Computed values

r2SCAN+rVV10 run on MgCd4S5 (R3m), neutral Mg vacancy, Mg-rich finished: formation energy E_f = 6.18 eV
DFT-r2SCAN run on Cu2In2O5 (Pna21), neutral point defect Va_Cu, Wyckoff position 4a at (0.01, 0.16, 0), Cu-rich limit finished: formation energy E_f = 2.40 eV
DFT-r2SCAN run on RhPdZnAl (P4mm), neutral point defect Va_Zn, under zinc-rich conditions finished: formation energy E_f = 1.44 eV
DFT-r2SCAN run on Ca4Nb2O9 (P21/c), neutral point defect Va_Nb, lattice site 4e, (x, y, z) = (0.18, 0.51, 0.34), at the Nb-rich chemical potential finished: formation energy E_f = 14.44 eV
DFT-r2SCAN run on Ir3Ge7 (Im-3m), neutral point defect Va_Ge, Wyckoff position 12d at (0.25, 0, 0.5), in the Ge-rich limit finished: formation energy E_f = 0.14 eV
DFT-r2SCAN run on α-ZnP2O6 (C2/c), neutral point defect Va_P, under phosphorus-rich conditions finished: formation energy E_f = 11.28 eV
DFT-r2SCAN run on TbSnGe (Cmcm), neutral point defect Va_Sn, under tin-rich conditions finished: formation energy E_f = 1.00 eV
r2SCAN+rVV10 run on SrSn3Sb4 (Pnma), neutral point defect Va_Sn, Sn-rich chemical potential, lattice site 4c, frac. coords. [0.46, 0.25, 0.85] (remark: ends as Sb on Sn's site beside a vacancy of Sb) finished: formation energy E_f = 1.48 eV
DFT-r2SCAN run on Ta4N5 (I4/m), neutral point defect Va_N, 8h position, fractional coordinates 0.19, 0.59, 0, under nitrogen-rich conditions finished: formation energy E_f = 2.66 eV
DFT-r2SCAN run on MgZr2F10 (C2/c), neutral point defect Va_Mg, under magnesium-rich conditions finished: formation energy E_f = 13.83 eV
DFT-r2SCAN run on Ba5Ta2O9(O2) (C2/c), neutral O vacancy, site 8f at 0.11 0.46 0.5, O-rich finished: formation energy E_f = 0.97 eV
DFT-r2SCAN run on Ba2CuO2Cl (R-3m), neutral point defect Va_Ba, under barium-rich conditions finished: formation energy E_f = 6.82 eV
DFT-r2SCAN run on Ba2Mg3F10 (C2/m), neutral point defect Va_F, under F-rich conditions, 4i site with fractional coordinates 0.26, 0, 0.72 finished: formation energy E_f = 6.90 eV
DFT-r2SCAN run on γ-Y2Si2O7 (P21/c), neutral point defect Va_Si, under silicon-rich conditions finished: formation energy E_f = 14.02 eV
DFT-r2SCAN run on Fe5Si2B (I4/mcm), neutral point defect Va_Fe, Wyckoff position 4b (0, 0.5, 0.25), in the Fe-rich limit finished: formation energy E_f = 0.52 eV
DFT-r2SCAN run on InNbO4 (P2/c), neutral point defect Va_O, at (0.29, 0.4, 0.06), Wyckoff 4g, in the O-rich regime finished: formation energy E_f = 4.73 eV